DFT results

According to PET-OMat-S (machine-learned potential), monoclinic Co1 Ni1 O4 Pd2 in P2/m (-4.5% uniaxial deformation along [001]) has an atomic volume of 10.8 Å^3/atom.